DFT results

non-crystalline tantalum titanium oxide (Ta0.7Ti0.3O2.35)
functional: r2SCAN
remark: a learned potential made the glass
static dielectric constant: 22.8

non-crystalline Te-Sb-P (39 at.% Sb and 11 at.% P, balance Te)
functional: r2SCAN
remark: a learned potential made the glass
static dielectric constant: 49.4

non-crystalline Si-Zr-Mg-O (cation ratio Si:Zr:Mg = 80:15:5)
functional: r2SCAN
remark: a learned potential made the glass
static dielectric constant: 5.37

amorphous Al88La12 oxide
functional: r2SCAN
remark: a learned potential made the glass
static dielectric constant: 10.2

non-crystalline Al41.9Sr2.2O37.4N18.4
functional: r2SCAN
remark: a learned potential made the glass
static dielectric constant: 8.83

non-crystalline silicon yttrium aluminum oxide (Si0.38Y0.34Al0.28O1.69)
functional: r2SCAN
remark: a learned potential made the glass
static dielectric constant: 9.32

non-crystalline Si38.4Al4.3O5.7N51.6
functional: r2SCAN
remark: a learned potential made the glass
static dielectric constant: 8.64

melt-quenched amorphous Hf₁₈.₃Zr₁₁.₉Bi₃.₇O₆₆
functional: r2SCAN
remark: a learned potential made the glass
static dielectric constant: 22.0

amorphous Al61P17B14Si8 oxide
functional: r2SCAN
remark: a learned potential made the glass
static dielectric constant: 6.51

non-crystalline tin zinc indium gallium oxide (Sn0.53Zn0.23In0.18Ga0.06O1.65)
functional: r2SCAN
remark: a learned potential made the glass
static dielectric constant: 15.0

non-crystalline zirconium lanthanum lutetium barium oxide (Zr0.46La0.21Lu0.17Ba0.16O1.65)
functional: r2SCAN
remark: a learned potential made the glass
static dielectric constant: 21.6

amorphous Ga41Sn34Zn25 oxide
functional: r2SCAN
remark: a learned potential made the glass
static dielectric constant: 12.7

non-crystalline aluminum tantalum oxide (Al0.67Ta0.33O1.83)
functional: r2SCAN
remark: a learned potential made the glass
static dielectric constant: 10.5

amorphous Zr59Y31Ta10 oxide
functional: r2SCAN
remark: a learned potential made the glass
static dielectric constant: 24.1

non-crystalline As-S-Ge (36 at.% S and 28 at.% Ge, balance As)
functional: r2SCAN
remark: a learned potential made the glass
static dielectric constant: 12.2

non-crystalline hafnium germanium niobium oxide (Hf0.74Ge0.15Nb0.11O2.055)
functional: r2SCAN
remark: a learned potential made the glass
static dielectric constant: 17.9